the aqueous oxidation of the Si-Si bond of Si(SiH3)F2-SiH3 (a cluster model of silicon) by H2O2 with NH3 (3 further explicit waters, etchant at 1 mol/L, its parts already together, multistep oxidation) was studied in ωB97M-V/SMD//B3LYP-D4 (remark: this method missed its lab check), where its reactant complex (RC) electronic energy relative to infinitely separated reactants equals -33.8 kJ mol⁻¹, its E_elec rel. to isolated reactants (TS1, Si-O formation/H transfer) equals -33.1 kJ mol⁻¹, its E_elec rel. to isolated reactants (INT, adduct) equals -81.9 kJ mol⁻¹, its electronic energy of the second transition state relative to the separated reactants (Si-O forms, Si-Si breaks and O-O breaks) equals -42.8 kJ/mol and its E_elec(PC) rel. to isolated reactants equals -645.7 kJ mol⁻¹.
the aqueous oxidation of the Si-Si bond of SiH2(OH)-SiH2CH3 (a cluster model of carbon-doped silicon) by peracetic acid (3 further explicit waters, etchant at 1 mol/L, multistep oxidation) was studied in ωB97M-V/SMD//B3LYP-D4 (remark: this method missed its lab check), where its reactant complex (RC) electronic energy relative to infinitely separated reactants equals -37.6 kJ mol⁻¹, its electronic energy of the first saddle point (Si–O bond making with 2 H transfers) relative to the separated-reactant asymptote equals 15.7 kJ mol⁻¹, its electronic energy change from the separated reactants to the first intermediate (adduct) equals 13.5 kJ mol⁻¹, its electronic energy of TS2 (2 H transfers) relative to the separated reactants equals 15.9 kJ mol⁻¹, its electronic energy of the second reaction intermediate (adduct) measured from the reactants at infinite separation equals -26.1 kJ mol⁻¹ and its electronic energy of the third transition state relative to the separated reactants (2 Si-O bonds form, Si-Si breaks and O-O breaks) equals 21.6 kJ/mol.
Within ωB97M-V/SMD//B3LYP-D4, Si-H scission by F⁻(aq) (SiGe model cluster: SiH(GeH3)F-H) (associative pathway, 3 additional explicit waters, etchant concentration 1 mol/L) (remark: this method missed its lab check) is found to have a reactant complex (RC) electronic energy relative to infinitely separated reactants of -19.7 kJ mol⁻¹, an E_elec rel. to isolated reactants (INT, adduct) of -68.3 kJ mol⁻¹, an electronic energy of the second transition state relative to the separated reactants (Si-O forms, Si-H breaks and 2 H transfers) of 41.9 kJ/mol and an E_elec(PC) rel. to isolated reactants of -129.0 kJ mol⁻¹.
Within ωB97M-V/SMD//B3LYP-D4, the aqueous cleavage of the P-O bond of [PH(O)(OH)-OPH(O)2]⁻ by water (model with 3 extra explicit waters, reacting directly in pure water without forming an adduct) (remark: this method missed its lab check) is found to have a reactant complex (RC) electronic energy relative to infinitely separated reactants of -59.1 kJ mol⁻¹, an electronic energy of the transition state relative to the separated reactants (P-O forms, P-O breaks and H transfer) of 39.8 kJ/mol and an E_elec(PC) rel. to isolated reactants of -79.0 kJ mol⁻¹.
the oxidation of the Ge-Si bond in the SiGe cluster model GeH2(SiH3)-SiH3 by aqueous peracetic acid (3 extra explicit waters, c(etchant) = 1 mol/L, oxidation in one step) was studied in ωB97M-V/SMD//B3LYP-D4 (remark: this method missed its lab check), where its reactant complex (RC) electronic energy relative to infinitely separated reactants equals -29.5 kJ mol⁻¹, its electronic energy of the transition state relative to the separated reactants (Ge-O forms, Si-O forms, Ge-Si breaks, O-O breaks and 2 H transfers) equals 61.3 kJ/mol and its E_elec(PC) rel. to isolated reactants equals -461.3 kJ mol⁻¹.
the Ge–H bond-breaking reaction of Ge(SiH3)2(OH)–H, a cluster model for SiGe, with OH⁻(aq) (associative pathway, 3 additional explicit waters, etchant concentration 1 mol/L) was studied in ωB97M-V/SMD//B3LYP-D4 (remark: this method missed its lab check), where its reactant complex (RC) electronic energy relative to infinitely separated reactants equals -49.1 kJ mol⁻¹, its E_elec rel. to isolated reactants (TS1, Ge-O formation/H transfer) equals -23.7 kJ mol⁻¹, its electronic energy change from the separated reactants to the first intermediate (adduct) equals -40.7 kJ mol⁻¹, its ΔE_el(separated reactants → IM2, bond broken and new group on the central atom) equals 28.8 kJ mol⁻¹, its electronic energy of the third transition state (hydrogen transfer) with respect to the separated reactants equals 36.9 kJ mol⁻¹ and its E_elec(PC) rel. to isolated reactants equals -37.5 kJ mol⁻¹.
Within ωB97M-V/SMD//B3LYP-D4, the etch reaction of Si(OH)3-SiH3 with NH4⁺/F⁻ (silicon cluster model, Si-Si bond breaking, aqueous) (1 M pre-complexed etchant, +3 explicit H2O, associative route) (remark: this method missed its lab check) is found to have a reactant complex (RC) electronic energy relative to infinitely separated reactants of -56.2 kJ mol⁻¹, an E_el(TS1, Si-F formation) − E_el(separated reactants) of -25.4 kJ mol⁻¹, an electronic energy change from the separated reactants to the first intermediate (adduct) of -48.0 kJ mol⁻¹, an electronic energy of TS2 (Si–Si bond cleavage) relative to separated reactants of -10.5 kJ mol⁻¹, a ΔE_el(separated reactants → IM2, bond broken and new group on the central atom) of -32.5 kJ mol⁻¹ and an electronic energy of the third transition state (hydrogen transfer) with respect to the separated reactants of -22.6 kJ mol⁻¹.
Within ωB97M-V/SMD//B3LYP-D4, the aqueous oxidation of the Si-H bond of SiH(SiH3)2-H (a cluster model of silicon) by H2O2 (3 further explicit waters, etchant at 1 mol/L, multistep oxidation) (remark: this method missed its lab check) is found to have a reactant complex (RC) electronic energy relative to infinitely separated reactants of -18.4 kJ mol⁻¹, an electronic energy of the first saddle point (Si–O bond making with 2 H transfers) relative to the separated-reactant asymptote of 63.7 kJ mol⁻¹, an E_elec rel. to isolated reactants (INT, adduct) of 63.2 kJ mol⁻¹, an electronic energy of the second transition state relative to the separated reactants (H-O forms, Si-H breaks and O-O breaks) of 102.1 kJ/mol and an E_elec(PC) rel. to isolated reactants of -441.7 kJ mol⁻¹.
the wet-etch step in which HF in water breaks the Si-N bond of the SiBN cluster model Si(NH2)3-NHBH2 (associative pathway, 3 additional explicit waters, etchant concentration 1 mol/L) was studied in ωB97M-V/SMD//B3LYP-D4 (remark: this method missed its lab check), where its reactant complex (RC) electronic energy relative to infinitely separated reactants equals -56.1 kJ mol⁻¹, its E_el(TS1, Si-F formation) − E_el(separated reactants) equals -46.5 kJ mol⁻¹, its electronic energy change from the separated reactants to the first intermediate (adduct) equals -114.2 kJ mol⁻¹, its electronic energy of the second transition state relative to the separated reactants (Si-O forms and 2 H transfers) equals -40.8 kJ/mol, its electronic energy of the second reaction intermediate (adduct) measured from the reactants at infinite separation equals -140.6 kJ mol⁻¹ and its electronic energy of the third transition state relative to the separated reactants (Si-N breaks and 2 H transfers) equals -34.2 kJ/mol.
Within ωB97M-V/SMD//B3LYP-D4, the wet-etch step in which aqueous OH⁻ breaks the Si-O bond of the SiO2 cluster model Si(OH)3-OSiH3 (1 further explicit water, etchant at 1 mol/L, associative path) (remark: this method missed its lab check; with so few waters the separated reactants lie too high, so the etchant seems too reactive) is found to have a reactant complex (RC) electronic energy relative to infinitely separated reactants of -90.3 kJ mol⁻¹, an E_elec rel. to isolated reactants (TS1, Si-O formation/H transfer) of -44.1 kJ mol⁻¹, an E_elec rel. to isolated reactants (INT, adduct) of -87.2 kJ mol⁻¹, an electronic energy of TS2 (Si-O bond cleavage) relative to the separated reactants of -63.3 kJ mol⁻¹ and an E_elec(PC) rel. to isolated reactants of -87.3 kJ mol⁻¹.
Within ωB97M-V/SMD//B3LYP-D4, B–O hydrolysis assisted by NH3(aq) in borosilicate glass modeled as the B(OH)2–OSi(OH)3 cluster (associative pathway, 3 additional explicit waters, etchant concentration 1 mol/L) (remark: this method missed its lab check) is found to have a reactant complex (RC) electronic energy relative to infinitely separated reactants of -55.6 kJ mol⁻¹, an E_elec rel. to isolated reactants (TS1, B-O formation/H transfer) of -27.6 kJ mol⁻¹, an E_elec rel. to isolated reactants (INT, adduct) of -76.3 kJ mol⁻¹, an electronic energy of TS2 (B-O bond cleavage) relative to the separated reactants of -37.2 kJ mol⁻¹ and an E_elec(PC) rel. to isolated reactants of -61.4 kJ mol⁻¹.
Within ωB97M-V/SMD//B3LYP-D4, Si-O cleavage by aqueous HF/H3PO4 in a Si(OH)F2-OSiH3 cluster representing SiO2 (1 M pre-complexed etchant, +3 explicit H2O, associative route) (remark: this method missed its lab check) is found to have a reactant complex (RC) electronic energy relative to infinitely separated reactants of -39.9 kJ mol⁻¹, an E_elec rel. to isolated reactants (TS1, Si-F formation/H transfer) of -27.9 kJ mol⁻¹, an electronic energy change from the separated reactants to the first intermediate (adduct) of -56.2 kJ mol⁻¹, an electronic energy of TS2 (H transfer) relative to the separated reactants of -29.2 kJ mol⁻¹, an electronic energy of the second reaction intermediate (adduct) measured from the reactants at infinite separation of -30.7 kJ mol⁻¹ and an electronic energy of the third transition state (Si–O bond breaking) with respect to the separated reactants of -33.0 kJ mol⁻¹.
Within ωB97M-V/SMD//B3LYP-D4, the aqueous cleavage of the B-O bond of [BF(OH)2-OH]⁻ by HF (3 further explicit waters, etchant at 1 mol/L, dissociative path) (remark: this method missed its lab check) is found to have a reactant complex (RC) electronic energy relative to infinitely separated reactants of -44.5 kJ mol⁻¹, an electronic energy of the first transition state relative to the separated reactants (B-O breaks) of -33.7 kJ/mol, an electronic energy of the intermediate relative to the separated reactants (with the bond broken and nothing in its place) of -49.4 kJ/mol, an electronic energy at the second saddle point (forming B···F bond) with the separated reactants taken as zero of -26.9 kJ mol⁻¹ and an E_elec(PC) rel. to isolated reactants of -79.1 kJ mol⁻¹.
Within ωB97M-V/SMD//B3LYP-D4, the aqueous cleavage of the Si-O bond of Si(OH)3-OCH3 (a cluster model of deposited SiO2) by water (associative pathway in pure water, 3 extra explicit H2O) (remark: this method missed its lab check) is found to have a reactant complex (RC) electronic energy relative to infinitely separated reactants of -42.9 kJ mol⁻¹, an E_el(TS1, Si-O formation) − E_el(separated reactants) of 2.7 kJ mol⁻¹, an electronic energy change from the separated reactants to the first intermediate (adduct) of 0.4 kJ mol⁻¹, an electronic energy of TS2 (3 H transfers) relative to the separated reactants of 31.7 kJ mol⁻¹, an electronic energy of the second reaction intermediate (adduct) measured from the reactants at infinite separation of -9.9 kJ mol⁻¹ and an electronic energy of the third transition state (Si–O bond breaking) with respect to the separated reactants of -0.2 kJ mol⁻¹.
Within ωB97M-V/SMD//B3LYP-D4, the aqueous cleavage of the Si-N bond of Si(NH2)3-N(CH3)SiH3 (a cluster model of SiCN) by water (helped by H3PO4) (3 further explicit waters, etchant at 1 mol/L, associative path) (remark: this method missed its lab check) is found to have a reactant complex (RC) electronic energy relative to infinitely separated reactants of -85.9 kJ mol⁻¹, an electronic energy change from the separated reactants to the first intermediate (adduct) of -111.4 kJ mol⁻¹, an electronic energy of TS2 (2 H transfers) relative to the separated reactants of -88.3 kJ mol⁻¹, an electronic energy of the second reaction intermediate (adduct) measured from the reactants at infinite separation of -156.4 kJ mol⁻¹, a ΔE‡ of TS3 for 2 H transfers, measured from the separated reactants of -109.2 kJ mol⁻¹ and a third-intermediate (adduct) electronic energy relative to the reactants at infinite separation of -127.7 kJ mol⁻¹.
Within ωB97M-V/SMD//B3LYP-D4, the silicon nitride wet-etch step in which aqueous H3O⁺ breaks the Si-N bond of the model cluster Si(NHSiH3)(NH2)2-NHSiH3 by acid hydrolysis (associative pathway, 3 additional explicit waters, etchant concentration 1 mol/L) (remark: this method missed its lab check) is found to have a reactant complex (RC) electronic energy relative to infinitely separated reactants of -86.0 kJ mol⁻¹, an E_el(TS1, Si-O formation) − E_el(separated reactants) of -78.7 kJ mol⁻¹, an electronic energy change from the separated reactants to the first intermediate (adduct) of -89.3 kJ mol⁻¹, an electronic energy of TS2 (3 H transfers) relative to the separated reactants of -71.7 kJ mol⁻¹, an electronic energy of the second reaction intermediate (adduct) measured from the reactants at infinite separation of -144.8 kJ mol⁻¹ and a ΔE‡ of TS3 for 3 H transfers, measured from the separated reactants of -77.8 kJ mol⁻¹.
the wet-etch step in which aqueous HF2⁻ breaks the Mo-O bond of the MoO3 cluster model MoO2(OH)-OMoO2OH (3 additional explicit water molecules, 1 M etchant, pathway in which the metal first binds the incoming group) was studied in ωB97M-V/SMD//B3LYP-D4 (remark: this method missed its lab check; includes the metal's uptake of water; the metal may hold too few waters; forms with a further bridge, which can be much lower, were left out), where its reactant complex (RC) electronic energy relative to infinitely separated reactants equals -76.9 kJ mol⁻¹, its E_elec rel. to isolated reactants (TS1, Mo-F formation/H transfer) equals -74.8 kJ mol⁻¹, its ΔE_el(INT1, bond intact, new non-aqua ligand on the metal) vs. separated reactants equals -101.6 kJ mol⁻¹, its electronic energy of the second transition state relative to the separated reactants (Mo-F forms and H transfer) equals -96.6 kJ/mol, its electronic energy of IM2 (uncleaved, with a new non-water group attached to the metal) relative to the sum of the isolated reactant energies equals -127.9 kJ mol⁻¹ and its electronic energy of the third transition state (Mo–O bond breaking) with respect to the separated reactants equals -90.2 kJ mol⁻¹.
Within ωB97M-V/SMD//B3LYP-D4, Si–O bond cleavage in the aluminum silicate cluster model Si(OH)3–OAl(OH)2(H2O) by F⁻ in aqueous solution (associative pathway, 3 additional explicit waters, etchant concentration 1 mol/L) (remark: this method missed its lab check; includes the metal's uptake of water; the metal may hold too few waters; forms with a further bridge, which can be much lower, were left out) is found to have a reactant complex (RC) electronic energy relative to infinitely separated reactants of -101.3 kJ mol⁻¹, an E_el(TS1, Si-F formation) − E_el(separated reactants) of -30.5 kJ mol⁻¹, an E_elec rel. to isolated reactants (INT, adduct) of -86.0 kJ mol⁻¹, an electronic energy of TS2 (Si-O bond cleavage) relative to the separated reactants of -75.6 kJ mol⁻¹ and an E_elec(PC) rel. to isolated reactants of -89.9 kJ mol⁻¹.
the aqueous cleavage of the Si-O bond of Si(CH=CH2)(OH)2-OSiH3 (a cluster model of a low-k film or a silane's monolayer) by water (associative pathway in pure water, 3 extra explicit H2O) was studied in ωB97M-V/SMD//B3LYP-D4 (remark: this method missed its lab check), where its reactant complex (RC) electronic energy relative to infinitely separated reactants equals -39.8 kJ mol⁻¹, its electronic energy of the first saddle point (Si–O bond making with 2 H transfers) relative to the separated-reactant asymptote equals 44.6 kJ mol⁻¹, its E_elec rel. to isolated reactants (INT, adduct) equals 31.2 kJ mol⁻¹, its E_elec(TS2, Si–O breaking and H transfer) − E_elec(separated reactants) equals 35.8 kJ mol⁻¹ and its E_elec(PC) rel. to isolated reactants equals -27.1 kJ mol⁻¹.
the Si–O bond-breaking step in the wet etching of SiO2 (modeled by the Si(OH)2F-OSi(OH)3 cluster) by CH3COOH(aq) (associative pathway, 3 additional explicit waters, etchant concentration 1 mol/L) was studied in ωB97M-V/SMD//B3LYP-D4 (remark: this method missed its lab check), where its reactant complex (RC) electronic energy relative to infinitely separated reactants equals -68.0 kJ mol⁻¹, its E_el(TS1, Si-O formation) − E_el(separated reactants) equals -43.4 kJ mol⁻¹, its electronic energy change from the separated reactants to the first intermediate (adduct) equals -48.6 kJ mol⁻¹, its electronic energy of TS2 (H transfer) relative to the separated reactants equals -5.7 kJ mol⁻¹, its electronic energy of the second reaction intermediate (adduct) measured from the reactants at infinite separation equals -11.1 kJ mol⁻¹ and its electronic energy of the third transition state (Si–O bond breaking) with respect to the separated reactants equals -5.6 kJ mol⁻¹.
Within ωB97M-V/SMD//B3LYP-D4, the Ge–H bond-breaking reaction of GeH(SiH3)F–H, a cluster model for SiGe, with OH⁻(aq) (associative pathway, 3 additional explicit waters, etchant concentration 1 mol/L) (remark: this method missed its lab check) is found to have a reactant complex (RC) electronic energy relative to infinitely separated reactants of -25.3 kJ mol⁻¹, an electronic energy change from the separated reactants to the first intermediate (adduct) of -79.2 kJ mol⁻¹, a ΔE_el(separated reactants → IM2, bond broken and new group on the central atom) of 28.0 kJ mol⁻¹, an electronic energy of the third transition state (hydrogen transfer) with respect to the separated reactants of 38.1 kJ mol⁻¹ and an E_elec(PC) rel. to isolated reactants of -72.6 kJ mol⁻¹.
the aqueous cleavage of the Si-O bond of Si(OH)-O at a corner of the cube Si8O12, whose other corners bear H (a cluster model of SiO2) by OH⁻ (associative pathway, 3 additional explicit waters, etchant concentration 1 mol/L) was studied in ωB97M-V/SMD//B3LYP-D4 (remark: this method missed its lab check), where its reactant complex (RC) electronic energy relative to infinitely separated reactants equals -93.0 kJ mol⁻¹, its E_elec rel. to isolated reactants (TS1, Si-O formation/H transfer) equals -29.4 kJ mol⁻¹, its E_elec rel. to isolated reactants (INT, adduct) equals -75.4 kJ mol⁻¹, its electronic energy of TS2 (Si-O bond cleavage) relative to the separated reactants equals -52.1 kJ mol⁻¹ and its E_elec(PC) rel. to isolated reactants equals -100.9 kJ mol⁻¹.
Within ωB97M-V/SMD//B3LYP-D4, the oxidative attack of H2O2 on the Si–Si bond of Si(SiH3)2(OH)–SiH3 (a cluster representing silicon) in water (no further explicit waters, etchant at 1 mol/L, one-step oxidation) (remark: this method missed its lab check) is found to have a reactant complex (RC) electronic energy relative to infinitely separated reactants of -22.0 kJ mol⁻¹ and an E_elec(PC) rel. to isolated reactants of -554.7 kJ mol⁻¹.
Within ωB97M-V/SMD//B3LYP-D4, the aqueous cleavage of the Si-N bond of Si(NH2)3-NHBH2 (a cluster model of SiBN) by water (helped by H3PO4) (3 further explicit waters, etchant at 1 mol/L) (remark: this method missed its lab check) is found to have a reactant complex (RC) electronic energy relative to infinitely separated reactants of -73.7 kJ mol⁻¹ and an E_elec(PC) rel. to isolated reactants of -179.9 kJ mol⁻¹.